Computed values

At the WC level, GaAu₂Mg in P6₃/mmc shows an electronic density of states near the Fermi level (within about 0.4 eV) of 0.225 states/eV per atom. According to HSE, SnMgO₃ in Cmcm has a calculated bandgap energy of 3.72 eV. Measurements on SnMgO3 (phase not stated) find an optical gap of 3.38 eV (film, direct allowed, spray-deposited from 1:1 Mg:Sn solution, annealed at 500 C, Tauc plot).